{"formula": "a bilayer of ZrSSe (Se-Zr-S from the bottom) on GaSe midway between AbbA BaC and AbbA CbA stacking", "case": "sites lettered from the bottom, anions in capitals, strained to a common lattice", "xc": "optB86b-vdW", "remark": "not checked against measurements", "electrostatic potential step (vacuum above minus below) [mV]": -47.9}
{"formula": "parallel bilayer of GaSe-type AlSe on SnS2 in AbC AbbA stacking", "case": "sites labeled bottom to top, uppercase for anions and lowercase for cations, strained to the same lattice parameter", "xc": "optB86b-vdW", "remark": "not checked against measurements", "electrostatic potential step (vacuum above minus below) [mV]": 154.8, "interlayer shear mode of rigid layers [cm-1]": 18.2, "interlayer breathing mode of rigid layers [cm-1]": 31.0}
{"formula": "SnSSe/PtSe2 van der Waals bilayer in AbC AbC stacking, upper SnSSe layer with S facing PtSe2, Se facing vacuum and Sn in between", "case": "sites labeled bottom to top, uppercase for anions and lowercase for cations, strained to the same lattice parameter", "xc": "optB86b-vdW", "remark": "not checked against measurements", "electrostatic potential step (vacuum above minus below) [mV]": 276.6, "interlayer shear mode of rigid layers [cm-1]": 22.2, "interlayer breathing mode of rigid layers [cm-1]": 25.7}
{"formula": "a parallel bilayer of GaSe in AbbA BccB stacking", "case": "under a vertical pressure of 2 GPa, sites lettered from the bottom, anions in capitals", "xc": "HSE06-D3(BJ) on r2SCAN+rVV10 geometries", "remark": "not checked against measurements", "electrostatic potential step (vacuum above minus below) [mV]": -29.5}